crystal	space group	system	experiment	functional	remark	result
orthorhombic intermetallic Ir2PtCuAl8	C222, No. 21	+1.2% uniaxial strain along [001]	-	PBEsol	doubtful: the average over energy may be far from the value at the Fermi level itself, and can even change the other way	mean density of states in a window of roughly ±0.4 eV centred on E_F 0.426 states/eV per atom
In2SeS	Pmn21	-	-	r2SCAN	-	calculated energy band gap 1.56 eV
zinc-blende SiGe	F-43m	-	-	GFN1-xTB (tight binding)	-	Hill shear modulus 38.94 GPa; Hill Young's modulus E_H 99.84 GPa; elastic stiffness c11 114.2 GPa; elastic stiffness c12 57.39 GPa; elastic stiffness c44 48.12 GPa
trigonal In4 S1 Se1 Te2	P3m1, No. 156	-3% biaxial strain in the (0001) plane	-	PBE+D3(BJ)	-	relative change in the (0001) interplanar spacing 2.064 %
orthorhombic Mg1 S2 Te1 Zn2	Imm2, No. 44	-	-	r2SCAN+D3(BJ)	-	calculated energy band gap 1.56 eV
CuPt-ordered InGaSb2	R3m, No. 160	-	-	r2SCAN	-	softest optical mode frequency at q = 0 (negative if unstable) 33.00 cm⁻¹
BC8 Si	-	-	bulk modulus 117 GPa (Si-III (bc8), pressure derivative fixed at 5, compression)	Tersoff (force field)	-	bulk modulus K 96 GPa
SnPbSi2Ge4	I-4	+1% biaxial strain in the (001) plane	-	PET-OMat-S (machine-learned potential)	-	total energy per atom referenced to zero strain 1.457 meV atom⁻¹; avg. in-plane stress (+ = tension) 0.875 GPa
Na4Fe3ZnAs4	Pmm2	-0.5% uniaxial strain along [100]	-	PBE	-	d_max from Fe to its first coordination shell 2.881 angstrom; average transverse strain 0.170 %
Al3GaO6	R3	-	-	PBEsol	-	volume per atom 8.9 Å3/atom
niobium tungsten sulfide (NbW3S8)	-	atomically thin sheet	-	PBE	-	mean density of states in a window of roughly ±0.2 eV centred on E_F 0.307 states/eV per atom
tungsten molybdenum sulfide (WMoS4)	-	atomically thin sheet, -1.5% uniaxial strain along a shortest lattice vector	-	PBE	-	electron band mass 0.42 m0
rhombohedral barium mercury gallium oxide (Ba2HgGa2O6)	R-3m, No. 166	-	-	HSE06@PBE	-	calculated energy band gap 2.15 eV
hexagonal intermetallic ReGa2	P63/mmc, No. 194	-	-	PBEsol	-	volume per atom 15.8 Å3/atom
monoclinic hafnium tantalum chromium carbide (Hf2Ta3CrC6)	Cm, No. 8	-	-	MACE-MPA-0 (machine-learned potential)	-	bulk modulus K 295 GPa
tetragonal As1 Fe4 Sb1	P4mm, No. 99	-3.6% biaxial strain in the (110) plane	-	PBEsol	-	net spin moment 1.18 μB/atom